First-principles data

Si incorporated on the Al sublattice in Al$_{4}$CoNi$_{2}$Pt [I4/mmm] (1 in 16) was studied in GGA-PBEsol, where its density of states within about 0.4 eV of the Fermi level equals 0.514 states/eV per atom, its spin polarisation near the Fermi level equals -10.85 %, its net spin moment of the cell equals 2.776 μB and its largest spin moment on one atom equals 0.581 μB.

A neutral Zr vacancy (site 1 of 2) in HfSe$_{8}$TaZr$_{2}$ [P2/m] (24-atom cell) was studied in r2SCAN+D3(BJ), where its density of states within about 0.4 eV of the Fermi level equals 0.528 states/eV per atom.